Computed values

With rev-vdW-DF2 on r²SCAN+rVV10 geometries, we obtain for the reaction Si-N + H2 → Si-H + H-N of one molecule with one Si-N bond in non-crystalline SiOCN with 11 atom % H (represented by Si<sub>40</sub>O<sub>40</sub>N<sub>18</sub>C<sub>10</sub>H<sub>14</sub>) (for one 1.75 Å bond chosen to give a low-energy product, with 2 O plus 2 N around the Si under attack and 3 Si around the leaving N, at 125° and 126° to the bond) (remark: barely checked against measurements; the glass is a bond-switching model; probably about 0.2 eV too low, to judge by coupled cluster on molecules) a transition state energy E<sub>TS</sub> (referenced to the free gas and pristine glass) of 2.28 eV and an activation barrier ΔE‡ referenced to the molecule's most stable precursor state at the bond of 2.44 eV. With rev-vdW-DF2, we obtain for the band of the antisymmetric Hf-O stretch of O bonded to three Hf (mixed with the bend of OH bonded to three Hf; skeletal bend at Hf bonded to three Cl and three O; the 2nd highest in wavenumber of 3 such; one mode per cell) at the reacting site after the step O-H* + HfCl4 → O-HfCl3* + HCl on hydroxylated monoclinic HfO2(001), with 7.6 bridging OH per nm² (1.1 nm² cell) (remark: not checked against measurements; the product may have lower forms; less sure, as it couples to atoms that were held) an out-of-plane IR intensity per cell of 2.4 km/mol. Calculations on the Si-on-C substitutional center near the interface of SiO<sub>2</sub> with the polar basal planes of 4H-SiC (SiO<sub>2</sub>/4H-SiC(000-1) (C face) interface 2, site in the 4H-SiC 0.4 Å from the interface, 4 Si neighbours) with DFT-HSE06 (remark: one site in one model; this method missed its lab check) yield a defect level (+1/0) above E<sub>V</sub> of 4H-SiC of 0.37 eV, a (+1/0) level below E<sub>C</sub> of 4H-SiC of 2.76 eV, a thermodynamic charge-state transition energy (+1/0) measured from the valence band top of amorphous SiO<sub>2</sub> of 2.72 eV and a conduction band minimum of amorphous SiO<sub>2</sub> minus the (+1/0) charge transition level of 4.75 eV. Calculations on an O atom (neighbours Ga at 1.89 Å (which has 4 O), Ga at 1.90 Å (4 O), In at 2.28 Å (6 O)) in amorphous InGaZnO4 (defect-free, quenched sample 5) with r²SCAN ΔSCF (remark: not checked against measurements; a learned potential made the glass) yield a ΔBE(O 1s) relative to the O mean in the defect-free film of 0.20 eV. Calculations on the elementary step CHCC* → CH* + C2* on θ-CuAl<sub>2</sub>(001) with Al termination with r²SCAN+rVV10//rev-vdW-DF2 (remark: not checked against measurements; the surface itself rearranges) yield a ΔE<sub>rxn</sub> (species adsorbed separately) of -0.08 eV. Calculations on Te_W in free-standing monolayer 2H-WTe<sub>2</sub> with rev-vdW-DF2 (remark: such values missed their lab check) yield a charge-state transition level (0/+) referenced to the VBM of -0.03 eV, a donor ionization energy (0/+) of 1.13 eV, a vacuum-aligned ε(+1/0) of -4.93 eV, an acceptor ionization energy (-/0) of 0.77 eV, a charge-state transition level (-/0) under the CBM of 0.32 eV and a vacuum-aligned ε(0/-1) of -4.12 eV. With DFT-HSE06, we obtain for a nearest-neighbor As<sub>Si</sub>–O<sub>i</sub> pair in alpha-quartz silica [P3<sub>2</sub>21, trigonal] (charge 0, spin 1/2, about C1 symmetry, nucleus: Si with 4 O at 1.61 to 1.62 Å, 2.98 Å from the atom with the most spin) a Voronoi atomic spin population ρ of -0.003 electrons, a s-projected spin magnetization within the atom's PAW sphere of -0.001 electrons and an atomic p spin population ρ<sub>p</sub> (PAW sphere) of -0.002 electrons. Calculations on Ir single atom on pristine 1T-phase PtS<sub>2</sub> monolayer, free-standing with r²SCAN+rVV10 (remark: this method missed its lab check) yield a −ΔE<sub>ads</sub> at the most stable site, relative to the free atom of 4.70 eV, an E<sub>TS</sub> (through-sheet penetration, free atom = 0) of -1.47 eV, a lowest-energy-site energy with respect to bulk iridium of 2.88 eV and a relative energy of the pass-through transition state (zero: Ir atom in its bulk) of 6.11 eV. Calculations on the point defect Mn<sub>La</sub> in A-type lanthanum oxide (M<sub>tot</sub> = 3 μ_B at q = +1, M<sub>tot</sub> = 4 μ_B at q = 0, metastable state at q = 0) with DFT-r2SCAN (remark: one charge is never the lowest (negative U); such values missed their lab check) yield a structural relaxation energy of the q = +1 state from the atomic positions of the q = 0 state of 1.29 eV, a S<sub>HR</sub> in charge state +1, from the geometry of charge state 0 of 33, a ħω_eff, charge state q = +1, along the +1/0 configuration coordinate of 35 meV, a structural relaxation energy of the q = 0 state from the atomic positions of the q = +1 state of 1.43 eV, a S<sub>HR</sub> in charge state 0, from the geometry of charge state +1 of 39 and a ħω_eff, charge state q = 0, along the +1/0 configuration coordinate of 33 meV. With B2GP-PLYP-D3(BJ)//ωB97X-D3(BJ), we obtain for gaseous ReBr2 (name: rhenium dibromide) (remark: not checked against measurements) an IE_v of 9.00 eV, an adiabatic IE of 8.57 eV, a vertical electron affinity of 2.34 eV, an adiabatic electron affinity of 2.35 eV and an anion vertical detachment energy of 2.37 eV. With B2GP-PLYP-D3(BJ)//ωB97X-D3(BJ), we obtain for dissociative ionization of gaseous TaCl<sub>2</sub>I into TaCl<sub>2</sub> + I⁺ + 2 e⁻ by electron impact (remark: not checked against measurements; includes a large, rough spin-orbit shift; a ground state's spin is unsure) a minimum energy thermochemically required for the reaction at 0 K of 13.70 eV. Calculations on CH<sub>3</sub>N(CH<sub>3</sub>)CH<sub>2</sub>CH<sub>2</sub>NCH<sub>2</sub> on the Ni/Si-terminated (111) surface of NiSi with rev-vdW-DF2 (remark: this method missed its lab check) yield an adsorbate binding energy (negative = attractive) of -2.78 eV and a formation energy E<sub>f</sub> with respect to gaseous CH<sub>4</sub>, NH<sub>3</sub> and H<sub>2</sub> of 3.41 eV. Calculations on the gas-phase dissociative electron attachment e⁻ + GaMe2(nBu) → GaMe2⁻ + nBu with PBE0-D3(BJ)//ωB97X-D3(BJ) (remark: not checked against measurements) yield a minimum energy thermochemically required for the reaction at 0 K of 2.05 eV. With PBE0-D3(BJ), we obtain for the gas-phase reaction Sr(iPr-amd)2 + H2O → Sr(OH)(iPr-amd) + HiPr-amd (iPr-amd: N,N'-diisopropylacetamidinato) (remark: not checked against measurements; the saddle lies below the separated products; the reactants first form a complex; the barrier from the reactants' complex may be much higher) an apparent enthalpy barrier of the single step at 298 K, relative to infinitely separated reactants of -78.0 kJ/mol and an entropy of activation at 298 K and 1 bar (elementary step, from separated reactants) of -166 J/(mol K). Calculations on a Ti atom (bonded to 4 N, and to O of the surface) of intact adsorbed Ti(NMe2)4 on Ir(111), with a quarter layer of O in fcc hollows (2×2) (coverage 0.98 per nm²) with r²SCAN on r²SCAN+rVV10 geometries (remark: partly dissociated, with a bond stretched by over 18%) yield an atoms-in-molecules (AIM) charge on Ti in the ground state of 2.02 e, a Bader charge on Ti in the core-hole state, including the charge of the hole of 1.69 e and a Bader electron gain ΔN of the adsorbate in response to core ionization (overestimates the transferred charge) of 0.99. Calculations on a 3-layer stack of InSe in AbbA CaaC AbbA stacking (sites lettered from the bottom, anions in capitals, doped by two symmetric gates, carriers at 300 K, atoms held fixed) with rev-vdW-DF2 (remark: not checked against measurements) yield a carrier fraction in layer 1 (counted from the bottom) at 0.3×10¹³ cm⁻² hole doping of 0.26, a carrier fraction in layer 2 (counted from the bottom) at 0.3×10¹³ cm⁻² hole doping of 0.47, a carrier fraction in layer 3 (counted from the bottom) at 0.3×10¹³ cm⁻² hole doping of 0.26, a share of the conduction electrons in layer 1 from the bottom at n<sub>2D</sub> = 0.3×10¹³ cm⁻² of 0.33, a share of the conduction electrons in layer 2 from the bottom at n<sub>2D</sub> = 0.3×10¹³ cm⁻² of 0.35 and a share of the conduction electrons in layer 3 from the bottom at n<sub>2D</sub> = 0.3×10¹³ cm⁻² of 0.33.